MgO (magnesia), point defect Pb_Mg, charge 0, atom: Pb with 6 O at 2.33 to 2.34 Å, part of the defect by r2SCAN ΔSCF (remark: such values missed their lab check, which had only other elements; the frozen core may make Pb's shifts too large) -> core-level Pb 4f binding-energy shift (relative to Pb on Mg's site at charge +2) -2.49 eV, initial-state part of the Pb 4f shift (relative to Pb on Mg's site at charge +2) -2.54 eV, final-state (screening) part of the Pb 4f shift (relative to Pb on Mg's site at charge +2) 0.05 eV